beta-Si3N4 in P63/m, +1% biaxial strain in the (0001) plane / HSE / theoretical Eg (direct) 6.088 eV [experimental value: unstrained Si3N4 (γ, spinel, Fd-3m): band gap 5.05 eV]